{"formula": "TiTa2Si6", "sg": "C222", "xc": "WC", "computed bandgap energy [eV]": 0.00}
{"formula": "1T-tin(IV) sulfide", "case": "-3% isotropic strain within the (0001) plane", "xc": "PET-MAD-S 1.6+D3(BJ) (machine-learned potential)", "energy relative to the unstrained structure [meV per atom]": 22.69, "mean in-plane stress σ∥ (positive = tensile) [GPa]": -5.455}
{"formula": "MoIr₂Cu", "sg": "I4/mmm", "xc": "DFT-PBEsol", "electronic density of states near the Fermi level (within about 0.2 eV) [states/eV per atom]": 0.544, "avg. Fermi velocity vF [10⁵ m/s]": 5.186, "VRH shear modulus G [GPa]": 129.2, "VRH-averaged elastic modulus E [GPa]": 340.5, "C11 [GPa]": 413.1, "C12 [GPa]": 254.6}
{"formula": "Mg2HgZn5Se8", "sg": "P3m1", "case": "+3% uniaxial strain along [11-20]", "xc": "GLLB-SC", "computed bandgap energy [eV]": 1.32}
{"formula": "PbAu₂ZnGa", "sg": "P3m1", "xc": "DFT-PBEsol", "bulk modulus K [GPa]": 69}
{"formula": "Rb₂AcYSe₄", "sg": "P2/m", "xc": "SevenNet-l3i5 (machine-learned potential)", "cell volume per atom [A^3/atom]": 34.3}
{"formula": "ordered Mg₀.₆Zn₀.₄S₀.₂Te₀.₈", "sg": "Cm", "case": "constrained to the Cd₃Zn₂STe₄ lattice", "xc": "DFT-PBEsol", "computed bandgap energy [eV]": 1.59}
{"formula": "Sr2MnHgO2Se2", "sg": "Cm", "xc": "DFT-PBEsol", "formation energy from the elements [eV atom⁻¹]": -1.57}
{"formula": "Pd₅Zn", "sg": "Cmmm", "xc": "SevenNet-l3i5 (machine-learned potential)", "formation energy from the elements [eV atom⁻¹]": -0.23}
{"formula": "MgBiS₂I", "sg": "C2/m", "xc": "hybrid DFT (HSE06)", "computed bandgap energy [eV]": 2.45}
{"formula": "LaPt₅Al₂", "sg": "I4/mmm", "xc": "hybrid DFT (HSE06)", "computed bandgap energy [eV]": 0.00}
{"formula": "ScAgZnAl", "sg": "F-43m", "case": "on the lattice of ScCuZnAl", "xc": "DFT-PBEsol", "remark": "without LO-TO splitting", "top zone-centre optical mode [cm-1]": 289}
{"formula": "ZnTiO3", "sg": "P-1", "case": "+1% biaxial strain in the (001) plane", "xc": "DFT (LDA)", "computed bandgap energy [eV]": 3.06, "measured": "unstrained ZnTiO3 (R-3): band gap = 3.1 eV"}
{"formula": "Rb₂SnZn₂Te₄", "sg": "C2/m", "xc": "DFT (r2SCAN)", "remark": "doubtful", "harmonic mean of the directional hole effective masses [m_0]": 0.728}
{"formula": "FeIr₅", "sg": "Cmmm", "case": "ε_[100] = +1.2%, uniaxial", "xc": "PET-OMat-S (machine-learned potential)", "cell volume per atom [A^3/atom]": 14.2}
{"formula": "Ba₂ZrSnO₆", "sg": "Fm3̄m", "case": "pressure: 1.5 GPa", "xc": "r2SCAN+rVV10", "cell volume per atom [A^3/atom]": 14.2}